{"formula": "amorphous HfO2 with 6.7 OH/nm²", "case": "full inhibitor layer of pivalic acid (bound by tBuCOOH + OH* → C5H9O2* + H2O), 1.19 nm² cell, 3.3 molecules per nm²", "xc": "r²SCAN+rVV10", "remark": "one patch of a glass that a learned potential made", "mean carbon-hafnium bond length to the surface [angstrom]": 2.63, "mean oxygen-hafnium bond length to the surface [angstrom]": 2.28, "Bader charge of the largest adsorbed moiety of a molecule, averaged over the molecules [e]": -0.75, "change in the cell's dipole moment from the uninhibited surface (positive if its positive end points outward) [e Å]": 0.44}